crystal  symmetry  system  functional  a [Å]  unit-cell parameter b [Å]  cell parameter along the c axis [Å]  ρ_calc [g/cm³]  mean distance to the closest neighbouring atom [Å]  shortest N nearest-neighbour distance [Å]
AlB2N3  No. 12  at 1 GPa  r²SCAN+rVV10  13.29  2.648  8.223  2.498  1.492  1.417